Simulation summary

DFT-LDA run on Be3Mg3SeTe5 (space group P3m1) (remark: doubtful: it includes the strain energy of another functional's geometry) finished: formation energy = -0.60 eV/atom
HSE run on ZnPd2Co (space group P4mm) (remark: doubtful) finished: formation energy = -0.33 eV/atom
GGA-PBEsol run on AlNi2Mg2 (space group Immm), +6.75% shear strain between [001] and [100] finished: density of states within about 0.2 eV of the Fermi level = 0.436 states/eV per atom, energy relative to the unstrained cell = 10.30 meV/atom, shear stress = 3.234 GPa
GGA-PBEsol run on InNi3 (space group I4/mmm) finished: density of states within about 0.2 eV of the Fermi level = 1.352 states/eV per atom, mean Fermi velocity = 1.881 10⁵ m/s, shear modulus (Hill average) = 58.61 GPa, Young's modulus (Hill average) = 158.4 GPa, elastic constant C11 = 231.5 GPa, elastic constant C12 = 137.6 GPa